First-principles data

## Ca2Ta2O7 (space group Fd-3m)
a search for surface states (r2SCAN) results
remark: a learned potential puts a cut that couldn't be used 0.16 J/m² lower
calculated electronic gap of the surface: 2.28 eV

## Pt3Cd (space group Pm-3m), (221) surface
r2SCAN meta-GGA results
surface formation energy: 1.5 J m-2